manganese palladium antimonide MnPd2Sb [Pm-3m, no. 221] / DFT-PBE / ρ 9.405 g/cm^3 / mean nearest-neighbour distance 2.736 Å / a-axis lattice constant 6.504 Å
Pd3Au2NiSn2 [Pmm2] / DFT-PBEsol / ρ 13.09 g/cm^3 / mean nearest-neighbour distance 2.781 Å / a-axis lattice constant 4.554 Å / unit-cell parameter b 5.649 Å / c-axis length 4.975 Å / ⟨d⟩ from the Ni site to its 12 NNs 2.819 Å
TaNbC2 [R-3m] / DFT-PBEsol / ρ 11.26 g/cm^3 / mean nearest-neighbour distance 2.219 Å / a-axis lattice constant 3.142 Å / c-axis length 15.41 Å / ⟨d⟩ from the Ta site to its 6 NNs 2.215 Å
SnGeSi4 [C222] / DFT-PBEsol / ρ 3.723 g/cm^3 / mean nearest-neighbour distance 2.417 Å / a-axis lattice constant 5.648 Å / unit-cell parameter b 16.95 Å / c-axis length 5.659 Å
Ni4TiAl3 intermetallic [Im-3m, no. 229] / DFT-PBEsol / ρ 6.236 g/cm^3 / mean nearest-neighbour distance 2.505 Å / a-axis lattice constant 5.785 Å / ⟨d⟩ from the Ti site to its 8 NNs 2.505 Å
calcium lead zirconium oxide CaPbZr2O6 [P4mm, no. 99] / DFT-PBEsol / ρ 6.137 g/cm^3 / mean nearest-neighbour distance 2.113 Å / a-axis lattice constant 4.079 Å / c-axis length 8.550 Å / ⟨d⟩ from the Zr site to its 5 NNs 2.052 Å
NaAu intermetallic [Fd-3m, no. 227] / DFT-PBE / ρ 8.889 g/cm^3 / mean nearest-neighbour distance 2.988 Å / a-axis lattice constant 6.901 Å / ⟨d⟩ from the Au site to its 8 NNs 2.988 Å
BaPbZr2O6 [P4/mmm] / DFT-PBEsol / ρ 7.148 g/cm^3 / mean nearest-neighbour distance 2.251 Å / a-axis lattice constant 4.168 Å / c-axis length 8.330 Å / ⟨d⟩ from the Zr site to its 6 NNs 2.084 Å
MnPtPd2Co4 [Pmmm] / DFT-PBE / ρ 11.07 g/cm^3 / mean nearest-neighbour distance 2.629 Å / a-axis lattice constant 3.721 Å / unit-cell parameter b 3.741 Å / c-axis length 7.528 Å / ⟨d⟩ from the Co site to its 12 NNs 2.646 Å
cubic WO3, +1.6% biaxial strain in the (110) plane / DFT (LDA) / ρ 7.084 g/cm^3 / lattice strain Δd/d0 of the (110) planes -1.245 % [observed: unstrained WO3 (P21/c): density 7.16 g/cm³ (crystalline, approximate)]
zinc tin oxide ZnSn2O3 [P4/nmm, no. 129] / rev-vdW-DF2 / ρ 5.608 g/cm^3 / mean nearest-neighbour distance 2.174 Å / a-axis lattice constant 3.905 Å / c-axis length 13.63 Å / ⟨d⟩ from the Zn site to its 4 NNs 2.004 Å
NiSb3 [Im-3] / DFT-PBE / ρ 7.104 g/cm^3 / mean nearest-neighbour distance 2.590 Å / a-axis lattice constant 9.255 Å / ⟨d⟩ from the Ni site to its 6 NNs 2.590 Å